First-principles data

According to r2SCAN, a substitutional Nb impurity at the Si site (Nb(Si)) in 4H-silicon carbide (quasicubic silicon position in the 4H lattice, net charge -1, spin magnetic moment 2 μB) (remark: rough, as its electronic state depends on the k-points) has a Nb-C bond length (3 nearest C atoms) of 2.08 Å, a force constant k of the Nb–C stretch (3 nearest C atoms) of 12.8 eV/Å², a separation between niobium and its 4th closest neighboring carbon atom of 2.22 Å and a Nb–C stretching force constant for the 4th nearest C atom of 7.1 eV/Å².